Crystal; Symmetry; Case; Functional; Remark; Result
0.25 ML O(fcc)/Ir(111)-(2×2); -; "surface O atom (bonded to 3 Ir, and to Al of the adsorbate; 0.1 Å above the adsorbate-free surface's top heavy atom) beside intact adsorbed AlEt3, adsorption density 0.98 nm⁻²"; r2SCAN on r2SCAN+rVV10 geometries; at best metastable, as a reacted form is lower; "initial-state Bader charge of O (no core hole) -1.11 e; Bader charge of O with the core hole (hole charge included) -0.79 e"
N at the Ru(0001)/TiN(001) coincidence interface; -; areal solute density 1/1.01 nm⁻², commensurate 16:11 surface cells, θ = 4.3°, ε(TiN) = 3.1%, -0.2%; PBEsol; "the same calculation in r2SCAN missed its lab check; an idealized interface, with no sites tried inside the TiN"; Rice-Wang change in work of separation per solute atom, solute on the Ru fracture surface (negative if embrittling) -2.12 eV
zinc blende GeSi; -; Ca incorporated on the Si sublattice, ordered approximant, 1e20 defects/cc, charge state 0, Ca in its relaxed off-site position; PBEsol (partly with r2SCAN force constants) + T-matrix and Boltzmann transport; "the same calculation in r2SCAN missed its lab check; rough, as its electronic state depends on the k-points; the real, disordered material conducts heat much less well; rough, as an atom is too loosely held to be harmonic; rough, as it relaxed to another structure than r2SCAN's; that move may be an artifact of one k-point; rough, as its distortion may be an artifact of one k-point; sensitive to a small gap between the defect's levels"; "LTC at 300 K with a 20 nm boundary MFP 5.48 W/mK; LTC at 300 K with a 100 nm boundary MFP 8.84 W/mK; LTC at 300 K with a 1000 nm boundary MFP 11.9 W/mK"
amorphous SiO2 with 4.1 OH per nm²; -; "reaction [C2H3O2]* + Mo(NMe2)4 → NMe2* + [C2H3O2]Mo(NMe2)3 (Mo(NMe2)4 = tetrakis(dimethylamido)molybdenum) at a full inhibitor layer of acetic acid (bound by AcOH + OH* → C2H3O2* + H2O; 3.4 per nm²), less one molecule per cell,, 1.45 nm² cell"; rev-vdW-DF2//r2SCAN+rVV10; "not checked against measurements; from a constrained structure, not a true saddle; one patch of a glass that a learned potential made; the slab has a lower form"; "saddle-point energy relative to the isolated reactants 0.18 eV; activation barrier from the adsorbed state 0.79 eV"
wurtzite Al0.75Sc0.25N with In on 2.08% of the cation sites; -; stress-free, one quasi-random Al35Sc12InN48 cell, single domain; r2SCAN+rVV10; not checked against measurements; "piezoelectric stress coefficient e33 2.16 C m⁻²; piezoelectric stress coefficient e31 -0.71 C m⁻²; piezoelectric stress coefficient e15 -0.28 C m⁻²; effective piezoelectric stress coefficient e31,f of a clamped film -1.81 C m⁻²"
the gas-phase dissociative electron attachment e⁻ + GeF2(NH2) → GeF2⁻ + NH2; -; -; PBE0-D3(BJ)//ωB97X-D3(BJ); not checked against measurements; thermochemical threshold E_th(0 K) 0.59 eV
Ir atom inserted into amorphous SiO2; -; for q = 0, averaged over cells with only the lowest-energy site of each counted; r2SCAN+rVV10 on r2SCAN geometries; "not checked against measurements; a learned potential made the glass"; "formation energy in the Ir-rich limit (bulk Ir reference) 4.86 eV; solution energy with a gas-phase Ir atom as reference -2.72 eV"
second transition state in the aqueous cleavage of the Ge-Ge bond of Ge(GeH3)(OH)2-GeH3 (a cluster model of germanium) by water (helped by HF); -; "3 further explicit waters, etchant at 1 mol/L, direct path with no adduct; at this point: 2 H transfers"; B3LYP-D4/C-PCM; -; "germanium–germanium separation along the bond to the leaving group 4.326 angstrom; imaginary frequency (absolute value) 570 cm^-1"
the reaction COH* → OH* + C* on Co(0001); -; -; rev-vdW-DF2; -; "C-O bond length in the transition state (breaking bond) 2.01 angstrom; imaginary frequency of the transition state (magnitude, rigid slab) 278 cm^-1; net atomic Bader charges summed over the adsorbate in the transition state -0.87 e; ZPE difference between transition state and initial state -0.05 eV"
homogeneous gas reaction in which WO2Cl2 and Al(CH3)3 swap ligands to yield WO2(CH3)Cl and Al(CH3)2Cl; -; -; collision theory for hard spheres 5 Å across; "not checked against measurements; no saddle was found, and the real rate may be far lower; one step's saddle wasn't found in DFT"; "upper-bound log₁₀[k_∞(100 °C)/(cm³ molec⁻¹ s⁻¹)] -9.5; upper-bound log₁₀[k_∞(200 °C)/(cm³ molec⁻¹ s⁻¹)] -9.5; upper-bound log₁₀[k_∞(300 °C)/(cm³ molec⁻¹ s⁻¹)] -9.4; upper-bound log₁₀[k_∞(400 °C)/(cm³ molec⁻¹ s⁻¹)] -9.4"
Mg; Im-3m; -; RPBE; the lattice has imaginary phonons at 295 K in one or more functionals; lattice parameter a 3.617 angstrom
4H-SiC; -; Fe incorporated on the Si sublattice, 4H polytype, charge 0, spin 2, on the hexagonal site of Si, about Cs symmetry, nucleus: C with 3 Si at 1.86 Å and 1 Fe at 1.98 Å, 1.98 Å from the atom with the most spin; r2SCAN on HSE06 geometries; in a test radical the isotropic part was over 25% off the all-electron value; "isotropic HFCC for ¹³C 10.1 MHz; axial component b of the carbon-13 hyperfine tensor (A∥ = a + 2b) 4.00 MHz"
interstitial O in amorphous In-Ga oxide (In:Ga = 1:1); -; at a site where it rests at charge 0 as a peroxide ion, with O bonded to Ga at 1.93 Å, Ga at 1.94 Å, and O bonded to Ga at 1.98 Å, In at 2.15 Å, Fermi level at the conduction band minimum, against ½O2; r2SCAN; "a learned potential made the glass; not checked against measurements, and a related check on crystals missed; one site in one model"; defect formation energy, q = 0 1.03 eV
bare (0001)-oriented α-Al2O3 substrate; -; ordered monolayer of the thiol C11H24OS (R-SH → RS* + H*, R = 11-hydroxyundecyl, H* on a surface anion), molecular coverage 2.56 nm⁻², 1 per periodic cell; rev-vdW-DF2; "this kind of calculation missed its lab check; such tilts were far too large"; inclination of the molecular tails to the surface normal 66 deg
gaseous Ir(acac)(cod); -; name: (acetylacetonato)(1,5-cyclooctadiene)iridium; ωB97M-V//ωB97X-D3(BJ); not checked against measurements; "VIE 6.90 eV; AIE 6.73 eV; adiabatic electron affinity (AEA) 0.20 eV; anion vertical electron detachment energy (VEDE) 0.40 eV"
In-Ga-Zn oxide (amorphous, 1:2:1 metal atomic ratio); -; "O atom (bonded to 1 Ga and 2 Zn; 3.42 Å from the defect) at interstitial H (charge -1; as H on metal; nearest metals Zn at 1.6 Å, In at 2.2 Å, Ga at 2.2 Å, Ga at 3.3 Å and Zn at 3.6 Å)"; r2SCAN; "such values missed their lab check; a learned potential made the glass; usually not the lowest form at this charge; includes a lasting rearrangement of the glass"; "oxygen-17 quadrupolar coupling C_Q 4.80 MHz; EFG tensor asymmetry 0.75"
the gas-phase dissociative ionization e⁻ + MoF5(NHtBu) → MoF5⁺ + NHtBu + 2 e⁻; -; -; ωB97M-V//ωB97X-D3(BJ); not checked against measurements; thermochemical threshold E_th(0 K) 12.22 eV
hydroxylated monoclinic ZrO2(-111) with 4.5 bridging OH nm⁻²; -; "reaction [C4H9S]* + HfCl4 → Cl* + [C4H9S]HfCl3 at a full inhibitor layer of butanethiol (bound by BuSH + OH* → C4H9S* + H2O; 3.0 per nm²), less one molecule per cell,, 1.33 nm² surface unit cell, gas-phase pressure of 10 Pa"; transition-state theory on optB88-vdW//r2SCAN+rVV10; "not checked against measurements; from a constrained structure, not a true saddle; the adsorbed product is only the whole precursor, with a bridging ligand; the products lie above the transition state; the top may be a constrained point on the way into the layer; with estimated vibrations"; "common logarithm of the net per-site reaction rate in s⁻¹ at 150 °C, competition from other reactions ignored -17.3; common logarithm of the net per-site reaction rate in s⁻¹ at 250 °C, competition from other reactions ignored -10.2; common logarithm of the net per-site reaction rate in s⁻¹ at 350 °C, competition from other reactions ignored -5.4"
gas-phase dissociative ionization e⁻ + Hf(NMe2)2(OMe) → Hf(NMe2)2 + OCH3⁺ (rearranged) + 2 e⁻; -; -; r2SCAN-D4//ωB97X-D3(BJ); not checked against measurements; thermochemical threshold E_th(0 K) 12.58 eV
gaseous TeHBr; -; name: bromohydridotellurium; ωB97M-V//ωB97X-D3(BJ); -; "Te 5p component of the MO hosting the attached electron after geometry relaxation of the anion 63 %; Br 4p component of the MO hosting the attached electron after geometry relaxation of the anion 33 %; root-mean-square orbital radius r_rms of the excess electron (relaxed anion) 2.3 angstrom"
electron-impact ion-pair formation from gas-phase CoI(CO) giving Co(CO)⁺ and I⁻; -; -; PBE0-D3(BJ)//ωB97X-D3(BJ); not checked against measurements; thermochemical threshold E_th(0 K) 7.41 eV
clean Ta(110); -; "C atom (in C2H5O; bonded to 3 H and C) of reacted EtOH (split into C2H5O (on Ta) and H (on Ta)), adsorption density 0.81 nm⁻²"; PBEsol ΔSCF on r2SCAN+rVV10 geometries; "not checked against measurements; other products may be lower"; core-level C 1s binding-energy shift (relative to C bonded to 3 H and C in gaseous EtOH, after adding the adsorbate-free surface's work function) -0.97 eV
the Σ97 (5 5 12)[1-10] symmetric tilt grain boundary in bcc Mo; -; -; RPBE; the same calculation in r2SCAN missed its lab check; excess energy of the grain boundary per unit area 1.479 J/m2
zirconium-alloyed HfO2 in the tetragonal P42/nmc structure with the solute occupying 25% of cation positions and filling one by one the adjacent cation layers stacked along the a axis of the polar cell; -; fully relaxed Hf24Zr8O64 supercell; LDA; not checked against measurements; tr(ε_∞)/3 5.32
the gas-phase reaction La(iBu)3 → La(iBu)2 + iBu; -; -; ωB97M-V//PBE0-D3(BJ); not checked against measurements; "bond strength as the dissociation enthalpy at T = 298 K 288.6 kJ mol⁻¹; reaction Gibbs free energy at 298 K and 1 bar 226 kJ mol⁻¹; reaction Gibbs free energy at 500 K and 1 bar 180 kJ mol⁻¹; reaction Gibbs free energy at 700 K and 1 bar 134 kJ mol⁻¹"
bare Ru(0001) versus methylated amorphous SiO2 (a model of SiOCH), with 2.8 Si-CH3 and 1.4 OH per nm²; -; "initial uptake of RuO4 after the inhibitor aniline (100 Pa; a layer with a one-molecule gap in each cell wherever it stays), at 10 Pa precursor"; transition-state theory on rev-vdW-DF2//r2SCAN+rVV10 (no better than guessing on published processes); "this method missed its lab check on sticking probabilities; first steps on ideal surfaces, not a film's selectivity; one patch of a glass that a learned potential made; the slab may have a lower form; this approach missed its lab check on selectivity; uptake on Ru(0001) may be too high; uptake on SiOCH is rough"; "log10 of the uptake rate ratio of Ru(0001) to SiOCH at 150 °C 13.8; log10 of the uptake rate ratio of Ru(0001) to SiOCH at 250 °C 11.9; log10 of the uptake rate ratio of Ru(0001) to SiOCH at 350 °C 10.6"
MoB; I4_1/amd; r2SCAN-relaxed structure; r2SCAN + Boltzmann transport with a constant mean free path; this method missed its lab check; "apparent carrier concentration from the magnitude of the mean Hall coefficient at 295 K 5.43 ×10²² cm⁻³; μ_H/λ at 295 K (mean free path λ in nm) 1.11 cm²/Vs"
Ga-Zn-O in the amorphous phase (Ga:Zn at. ratio 1:5); -; "Zn atom (bonded to 3 O and 1 H; to 4 O without the defect; 1.90 Å from the defect) at an O vacancy holding one H (charge +1; as H on metal; the missing O was bonded to 4 Zn; nearest metals Zn at 1.8 Å, Zn at 1.9 Å, Zn at 1.9 Å, Zn at 2.7 Å and Ga at 3.8 Å)"; r2SCAN; "such values missed their lab check; a learned potential made the glass"; "⁶⁷Zn NMR quadrupolar coupling parameter C_Q -22.9 MHz; EFG tensor asymmetry 0.86"
a-InGaZnO4 (cooling rate 270 K/ps); -; "O atom (bonded to 1 In and 2 Ga; 2.52 Å from the defect) at an O vacancy holding one H (charge -1; as H on metal; the missing O was bonded to 1 In, 1 Ga and 1 Zn; nearest metals Zn at 1.5 Å, Ga at 2.0 Å, In at 2.8 Å, In at 3.2 Å and Ga at 3.3 Å)"; HSE06 on r2SCAN geometries; "such values missed their lab check; a learned potential made the glass; it may ionize in a larger cell; metals trap two of the electrons, and in HSE06 such forms are almost never as stable as charge +1"; oxygen-17 quadrupolar coupling C_Q 5.81 MHz
Mo2N; I4_1/amd; Au incorporated on the N sublattice; PBEsol on r2SCAN geometries; "not checked against measurements; the host's order may not be its lowest; the perfect host can distort, which makes this less sure"; defect formation energy of dissolved Au, chemical potentials set by bulk Au and N2 7.53 eV
In-Ga-Zn oxide (amorphous, 5:1:6 metal atomic ratio); -; "In atom (with a share of the trapped electrons; neighbours O at 2.10, 2.16 and 2.23 Å; nearest metal Zn at 2.56 Å; 3.57 Å from the defect) at interstitial H (charge -1; as a hydroxyl; nearest metals In at 2.2 Å, Zn at 2.4 Å, Zn at 2.5 Å, In at 2.5 Å and In at 2.9 Å)"; LAK ΔSCF on r2SCAN geometries; "not checked against measurements; a learned potential made the glass; metals trap two of the electrons, and in HSE06 such forms are almost never as stable as charge +1; includes a lasting rearrangement of the glass; without the cell's charged background, about 0.2 eV higher per unit of positive charge"; In 3d chemical shift in binding energy, referenced to the average of all In sites in the defect-free film -0.42 eV
CH3OH(ads) → CH2OH(ads) + H(ads) on the Ru(0001) surface; -; -; harmonic transition-state theory on rev-vdW-DF2; this method missed its lab check on barriers; "log10(k_1/s⁻¹), forward step, T = 200 °C 6.6; log10(k_1/s⁻¹), forward step, T = 300 °C 7.5; log10(k_1/s⁻¹), forward step, T = 400 °C 8.2; log10 of the reverse rate coefficient in s⁻¹ per surface site at 300 °C, for unit coverages of the reacting species 5.3; log10 of the reactive sticking coefficient at 300 °C -2.3"